Calculated properties

TlIn3S3 (space group Pnnm) (temperature: 600, bands: hse06, carriers: holes, doping: 19) was studied in perturbation theory (r²SCAN), where its AMSET input high-frequency relative permittivity equals 9.2.
Within perturbation theory (r²SCAN), Ga₂BiGe₄SbTe₁₂ (space group P1) (temperature: 600, bands: hse06, carriers: holes, doping: 19) is found to have an AMSET input high-frequency relative permittivity of 16.5.
TaAu₂CuSe₄ (space group P-42m) (temperature: 600, bands: hse06, carriers: electrons, doping: 19) was studied in perturbation theory (r²SCAN), where its AMSET input high-frequency relative permittivity equals 7.2.
Within perturbation theory (r²SCAN), Ga₂Te₅ (space group Cmc2₁) (temperature: 600, bands: hse06, carriers: holes, doping: 19) is found to have an AMSET input high-frequency relative permittivity of 13.0.
Within perturbation theory (r²SCAN), Sn₂TeSe (space group P2₁/m) (temperature: 900, bands: hse06, carriers: electrons, doping: 19) is found to have an AMSET input high-frequency relative permittivity of 18.2.
Within perturbation theory (r²SCAN), CsSbTeO₆ (space group Imma) (temperature: 300, bands: hse06, carriers: electrons, doping: 19) is found to have an AMSET input high-frequency relative permittivity of 3.6.
Within perturbation theory (r²SCAN), Na2AuSb (space group Cmcm) (temperature: 600, bands: hse06, carriers: electrons, doping: 19) is found to have an AMSET input high-frequency relative permittivity of 13.9.
Within perturbation theory (r²SCAN), Sn₂TeS (space group Pmn2₁) (temperature: 900, bands: hse06, carriers: holes, doping: 19) is found to have an AMSET input high-frequency relative permittivity of 16.5.
Within perturbation theory (r²SCAN), MgTe₉ (space group C2) (temperature: 600, bands: hse06, carriers: holes, doping: 19) is found to have an AMSET input high-frequency relative permittivity of 22.9.
In₂KCsSb₈ (space group P2) (temperature: 600, bands: hse06, carriers: electrons, doping: 19) was studied in perturbation theory (r²SCAN), where its AMSET input high-frequency relative permittivity equals 10.7.
CuAgB₂Se₄ (space group I-4) (temperature: 900, bands: hse06, carriers: holes, doping: 19) was studied in perturbation theory (r²SCAN), where its AMSET input high-frequency relative permittivity equals 8.5.
Within perturbation theory (r²SCAN), WAuCuTe₄ (space group I222) (temperature: 600, bands: hse06, carriers: holes, doping: 19) is found to have an AMSET input high-frequency relative permittivity of 9.8.
Ga₄Sb₃As (space group I-42m) was studied in perturbation theory (r²SCAN), where its AMSET input high-frequency relative permittivity equals 14.5.
RuP₄ (space group C2/c) (temperature: 600, bands: hse06, carriers: holes, doping: 19) was studied in perturbation theory (r²SCAN), where its AMSET input high-frequency relative permittivity equals 15.7.
AgMgGaSe3 (space group Cm) was studied in perturbation theory (r²SCAN), where its AMSET input high-frequency relative permittivity equals 6.3.
Within perturbation theory (r²SCAN), sulvanite-type TaCu₃Se₄ (temperature: 900, bands: hse06, carriers: electrons, doping: 19) is found to have an AMSET input high-frequency relative permittivity of 6.6.